According to r2SCAN+rVV10, Pd5As3 (Amm2) has a calculated density of 9.75 g/cm³, a formation energy with respect to competing phases of 29 meV per atom, a cohesive energy of 4.28 eV atom⁻¹ and a density of states at the Fermi level of 0.39 per eV per atom.
According to r2SCAN, Fe4Al5 (I4/mmm) has a calculated density of 5.07 g/cm³, a formation energy with respect to competing phases of 77 meV per atom, a cohesive energy of 4.24 eV atom⁻¹ and a density of states at the Fermi level of 0.48 per eV per atom.
According to r2SCAN, MoPtMgO6 (Pna21) has a calculated density of 6.87 g/cm³, a formation energy with respect to competing phases of 147 meV per atom and a cohesive energy of 5.06 eV atom⁻¹.
At the r2SCAN level, Sn3Sc5 (P63/mcm) shows a calculated density of 5.15 g/cm³, a formation energy with respect to competing phases of -82 meV per atom, a cohesive energy of 4.49 eV atom⁻¹ and a density of states at the Fermi level of 0.62 per eV per atom.
At the r2SCAN level, TiIn2CaO6 (Pca21) shows a calculated density of 5.64 g/cm³, a formation energy with respect to competing phases of 62 meV per atom and a cohesive energy of 5.45 eV atom⁻¹.
According to r2SCAN, Cr4CoLiS8 (F-43m) has a calculated density of 3.60 g/cm³, a formation energy with respect to competing phases of 21 meV per atom, a cohesive energy of 4.14 eV atom⁻¹ and a density of states at the Fermi level of 0.38 per eV per atom.
According to r2SCAN+U+rVV10, MnGeTeO6 (P312) has a calculated density of 4.92 g/cm³ and a formation energy with respect to competing phases of 186 meV per atom.
At the r2SCAN level, GaZnYO4 (C2/c) shows a calculated density of 5.57 g/cm³, a formation energy with respect to competing phases of 41 meV per atom and a cohesive energy of 5.42 eV atom⁻¹.
At the r2SCAN level, IrLi2TeSe5 (P212121) shows a calculated density of 6.35 g/cm³, a formation energy with respect to competing phases of 47 meV per atom, a cohesive energy of 3.38 eV atom⁻¹ and a density of states at the Fermi level of 0.41 per eV per atom.
At the r2SCAN level, KCN (P4/mmm) shows a calculated density of 1.43 g/cm³, a formation energy with respect to competing phases of 205 meV per atom and a cohesive energy of 4.71 eV atom⁻¹. Measurements on KCN (cubic, Fm-3m) find a density of 1.52 g/cm³ (298 K).
According to r2SCAN, Cr2SrLi2Se5 (P1) has a calculated density of 4.66 g/cm³, a formation energy with respect to competing phases of 28 meV per atom and a cohesive energy of 3.80 eV atom⁻¹.
At the r2SCAN+rVV10 level, MoMgSb2 (Pmma) shows a calculated density of 6.48 g/cm³, a cohesive energy of 3.39 eV atom⁻¹ and a density of states at the Fermi level of 0.262 per eV per atom.
At the r2SCAN level, RuAuO2 (P-1) shows a calculated density of 10.96 g/cm³, a formation energy with respect to competing phases of 261 meV per atom, a cohesive energy of 4.48 eV atom⁻¹ and a density of states at the Fermi level of 0.15 per eV per atom.
According to r2SCAN, ScMoF6 (Fm-3m) has a calculated density of 3.17 g/cm³, a formation energy with respect to competing phases of 7 meV per atom and a cohesive energy of 5.29 eV atom⁻¹.
At the r2SCAN+rVV10 level, NiCu4P2 (Cmcm) shows a calculated density of 7.03 g/cm³, a formation energy with respect to competing phases of 17 meV per atom and a density of states at the Fermi level of 0.43 per eV per atom.
According to r2SCAN, Co2Fe3Si2 (P-4m2) has a calculated density of 6.95 g/cm³, a formation energy with respect to competing phases of 138 meV per atom, a cohesive energy of 4.90 eV atom⁻¹ and a density of states at the Fermi level of 0.36 per eV per atom.